Calculated properties

At the PBEsol level, a tin atom occupying a silicon lattice site in Zr$_2$Ge$_3$SiN$_8$ [No. 160] (1 of 4 replaced) shows a computed widest gap near the Fermi level of 1.203 eV and a computed gap between filled and empty levels of 1.203 eV.

According to BLYP, cubic K$_2$SiF$_6$ [No. 225] (remark: doubtful) has a hole mass (harmonic mean over directions) of 6.777 m_e.

At the r2SCAN level, Sc$_6$HfZrO$_{12}$ [No. 6] shows a density of 5.507 g/cm³, a mean distance to the nearest neighbour of 2.106 Å, a lattice constant a of 8.495 Å, a lattice constant b of 3.118 Å, a lattice constant c of 8.711 Å and a β of the conventional cell of 107.1 °.

At the r2SCAN+D3(BJ)-ATM level, an iodine atom occupying a selenium lattice site in a sheet of InGaSeTe (1 of 9 replaced) (remark: doubtful) shows a work function of 4.14 eV.

At the r2SCAN+SOC level, HgZn$_2$SeTe$_2$ [No. 8] (remark: doubtful: it includes the strain energy of another functional's geometry) shows a formation energy of -0.48 eV/atom.

At the HSE06 level, the neutral copper vacancy (11-fold site) in Cu$_3$In$_2$ [No. 164] (supercell size: 45 atoms) shows a density of states within about 0.4 eV of the Fermi level of 0.177 states/eV per atom.

At the r2SCAN+rVV10 level, the (1 1 0) facet of Ti$_4$Ag$_3$ [No. 139] (8.1 Å thick film) shows a surface energy of 2.12 J/m2.

According to r2SCAN, CrRh$_8$ [No. 139] has a density of states within about 0.2 eV of the Fermi level of 0.961 states/eV per atom.

According to rVV10, a fluorine atom occupying an oxygen lattice site (site 4 of 6) in VO$_3$ [No. 12] (1 of 24 replaced) has a net spin moment of the cell of 4.936 μB and a largest spin moment on one atom of 0.624 μB.

At the PBEsol+DMFT level, TiNb$_3$S$_6$ [No. 182] shows a largest lasting moment of a d shell in the paramagnet of 0.929 μB and a largest instantaneous moment of a d shell of 1.659 μB.

According to HSE06, the (1 0 0) facet of WMo$_2$O$_6$ [No. 136] (9.8 Å thick film) (remark: doubtful: it includes the strain energy of another functional's geometry) has a surface energy of 1.27 J/m2.

According to PBEsol, the (10$\bar{1}$0) facet of C14 NbMn$_2$ (4.1 Å thick film) has a surface energy of 3.30 J/m2.

At the B1WC level, the neutral selenium vacancy (site 2 of 2) in Zn$_6$S$_3$Se$_2$Te [No. 156] (supercell size: 36 atoms) shows a computed widest gap near the Fermi level of 1.117 eV and a computed gap between filled and empty levels of 1.117 eV.

According to PBEsol, a slab cut parallel to the (110) plane of KNa$_2$Sb (ca. 8 Å thick, outermost sodium exchanged for lithium) has a mean distance to the nearest neighbour of 3.087 Å, a height between the outermost atoms of 5.747 Å and a distance from a replaced site to the nearest atom of the rest of the film of 3.011 Å.

According to r2SCAN, the (1 1 0) facet of MgSc$_2$In [No. 47] (10.3 Å thick film) has a surface energy of 1.16 J/m2.

According to HSE06, a neutral aluminum-on-indium antisite defect (site 1 of 2) in In$_2$GaAl$_3$P$_6$ [No. 5] (36-atom simulation cell, with respect to the elemental phases) (remark: doubtful: it includes the strain energy of another functional's geometry) has a formation energy of -0.83 eV.

According to HSE03, Hf$_4$SSe$_6$Te [No. 156] has a density of states within about 0.4 eV of the Fermi level of 0.111 states/eV per atom.

According to HSE06, the (1 0 1) facet of Rh$_2$PdSi$_2$ [No. 127] (10.3 Å thick film) has a work function of 4.74 eV.

According to r2SCAN, a neutral Ir vacancy in SrIr2Si2 [I4/mmm] (25-atom cell) has a mean outward shift of the defect site's first shell of neighbours of -0.164 Å and a largest shift of a host atom of 0.208 Å.

At the OFR2 level, the neutral hafnium vacancy in K$_2$HfTaO$_6$ [No. 225] (40-atom simulation cell, with respect to the elemental phases) (remark: doubtful: it includes the strain energy of another functional's geometry) shows a formation energy of 18.23 eV.

According to HSE06, KRuTeO6 [P312] (remark: not the ground state) has a net magnetic moment of 0.33 μB/atom.

According to r2SCAN, a bismuth atom occupying a hafnium lattice site (next to 2 S, 1 Se and 3 Te) in Hf$_3$S$_2$SeTe$_3$ [No. 8] (1 of 9 replaced) (remark: doubtful: it includes the strain energy of another functional's geometry) has a substitution energy of 3.55 eV.

At the LDA level, Yb$_2$Pd$_5$Pt [No. 139] shows a density of states within about 0.4 eV of the Fermi level of 0.788 states/eV per atom and an energy of mixing from YbPt3 and YbPd3 in the Pm-3m structure of -3.409 meV/atom.

At the PBEsol level, a bismuth atom occupying a cadmium lattice site in BeCdGe$_2$As$_4$ [No. 82] (1 of 5 replaced) shows a substitution energy of 1.88 eV.